Calculated properties

According to DD-PBE0 on HSE06 geometries, Rh_i in 4H-SiC (4H polytype, charge 0, spin 1/2, about C1 symmetry, nucleus: C with 3 Si at 1.77 to 1.97 Å and 1 Rh at 1.96 Å, with the most spin) has an isotropic ¹³C hyperfine coupling constant of 51.0 MHz, a ¹³C anisotropic hyperfine parameter b (A∥ = a + 2b) of 37.4 MHz and a net unpaired spin inside the atomic Voronoi polyhedron of 0.396 electrons.
According to r2SCAN on HSE06 geometries, the Hf_Si–V_N complex in β-Si3N4 (P6_3/m, #176) (charge 0, spin 1/2, on the N site with 3 Si at a mean 1.73 Å, about Cs symmetry, nucleus: Si with 3 N at 1.72 to 1.79 Å, 2.66 Å from the atom with the most spin) (remark: the isotropic part lacks core polarization) has an isotropic HFCC of ²⁹Si of -325 MHz and a silicon-29 dipolar hyperfine coupling constant (A∥ − A_iso)/2 of -24.9 MHz.
According to binary-encounter-Bethe (BEB) theory on G0W0 levels//ωB97X-D3(BJ), gaseous EtCpH (name: 1-ethylcyclopentadiene) (remark: not checked against measurements) has an electron-impact ionisation rate coefficient for Maxwellian electrons at kT = 2 eV of 6e-16 m³/s, an electron-impact ionisation rate coefficient for Maxwellian electrons at kT = 3 eV of 4.2e-15 m³/s, an electron-impact ionisation rate coefficient for Maxwellian electrons at kT = 5 eV of 2.6e-14 m³/s and an electron-impact ionisation rate coefficient for Maxwellian electrons at kT = 10 eV of 1.3e-13 m³/s.
At the DD-PBE0 on r2SCAN geometries level, molybdenum interstitial in amorphous As2Se3 (averaged over the lowest-energy site in each cell) (remark: not checked against measurements; a learned potential made the glass; the guest binds to a flaw of the glass in some cells) shows a (2+/+) CTL above the VBM of 0.58 eV and a (+/0) CTL above the VBM of 0.98 eV.